First-principles data

Compound	Theory	Result
Se-doped a-Ti0.50(Si,Ge)0.50/Si0.5Ge0.5 contact (wide sample 3, dopant on Si site 1 in plane 3, coordination: 1 Ge + 3 Si)	r2SCAN (VASP, relaxed)	energy of segregation from the bulk -1.27 eV; Φ_Bn shift -0.208 eV; dopant-induced volume change 2.36 Å³
As-doped a-Ti0.50(Si,Ge)0.50/Si0.5Ge0.5 contact (wide sample 6, dopant on Si site 3 in plane 2, coordination: 2 Ge + 2 Si)	r2SCAN (VASP, relaxed)	energy of segregation from the bulk -0.756 eV; Φ_Bn shift -0.199 eV; dopant-induced volume change 3.72 Å³
sample 10 of silicon contacted by amorphous Ti0.50Si0.50 with the Si atom at site 3 of plane 1 (adjacent to 2 Ti and 3 Si) replaced by In	PET-MAD (a learned potential, unrelaxed)	energy of segregation from the bulk -0.666 eV
atom of carbon inserted among 3 Ti and 3 Si neighbours in a void of the amorphous Ti0.50Si0.50 contact film on Si (sample no. 17, site no. 3)	HSE06 + SOC	energy of segregation from the bulk -0.964 eV; Φ_Bn shift 0.0343 eV
S in a void of the film (site 3, with 2 Ti, 3 Ge and 1 Si as neighbours) at a contact of amorphous Ti0.62(Si,Ge)0.38 on Si0.5Ge0.5, sample 1	r2SCAN (VASP, relaxed)	energy of segregation from the bulk -3.39 eV; Φ_Bn shift 0.0227 eV; dopant-induced volume change 5.22 Å³
S_Si in the film at the a-Ti0.50Si0.50/Si interface (sample 18, site 3, neighbors: 2 Ti, 3 Si)	r2SCAN (VASP, relaxed)	energy of segregation from the bulk -2.03 eV; Φ_Bn shift -0.413 eV; dopant-induced volume change -4.47 Å³
In substituting for Ge in the amorphous layer at the Ti0.50(Si,Ge)0.50/Si0.5Ge0.5 interface (site 1, coordinated by 3 Ti, 1 Ge and 3 Si, sample 21)	PET-MAD (a learned potential, unrelaxed)	energy of segregation from the bulk -0.464 eV
S for Ge in plane 1 (site 2, with 1 Ti and 3 Ge as neighbours) at a contact of amorphous Ti0.50Ge0.50 on Ge, sample 3	r2SCAN (VASP, relaxed)	energy of segregation from the bulk -1.64 eV; Φ_Bn shift -0.393 eV; dopant-induced volume change -1.67 Å³
Sb for Si in plane 1 (site 4, with 2 Ti and 3 Ge as neighbours) at a contact of amorphous Ti0.62(Si,Ge)0.38 on Si0.5Ge0.5, sample 1	PET-MAD (a learned potential, unrelaxed)	energy of segregation from the bulk -1.17 eV
Sn-on-Si substitution with 3 Ti, 2 Ge and 1 Si neighbours at the a-Ti0.62(Si,Ge)0.38-on-Si0.5Ge0.5 contact (layer 1, site 1, sample 3)	r2SCAN (our DFT code, unrelaxed)	energy of segregation from the bulk -0.305 eV; Φ_Bn shift -0.0142 eV
Si-site P at the junction of amorphous Ti0.50(Si,Ge)0.50 with Si0.5Ge0.5 (sample no. 15, layer 2, site no. 1, local environment: 2 Ge, 2 Si)	HSE06 + SOC	energy of segregation from the bulk -1.14 eV; Φ_Bn shift -0.389 eV
substitutional gallium impurity at the Si0.5Ge0.5/amorphous Ti0.33(Si,Ge)0.67 junction (sample 4, atomic plane 2, germanium site 4, adjacent to 1 titanium, 3 germanium and 1 silicon atoms)	r2SCAN (VASP, relaxed)	energy of segregation from the bulk -0.873 eV; Φ_Bn shift 0.256 eV; dopant-induced volume change -0.947 Å³
silicon contacted by amorphous Ti0.33Si0.67 (sample 2) with Se in place of Si at site 1 of plane 1 (4 neighboring Si atoms)	HSE06 + SOC	energy of segregation from the bulk -1.64 eV; Φ_Bn shift -0.467 eV
sample 4 of silicon contacted by amorphous Co0.50Si0.50 with the Si atom at site 3 of plane 1 (adjacent to 3 Co and 2 Si) replaced by B	HSE06 (VASP, unrelaxed)	energy of segregation from the bulk -0.708 eV; Φ_Bn shift 0.277 eV
silicon contacted by amorphous Ti0.50Si0.50 (sample 3) with P in place of Si at site 1 of plane 4 (4 neighboring Si atoms)	HSE06 + SOC	energy of segregation from the bulk -0.176 eV; Φ_Bn shift -0.403 eV
sample 11 of silicon contacted by amorphous Ti0.50Si0.50 with the Si atom at site 1 of plane 2 (adjacent to 1 Ti and 4 Si) replaced by As	PET-MAD (a learned potential, unrelaxed)	energy of segregation from the bulk -0.019 eV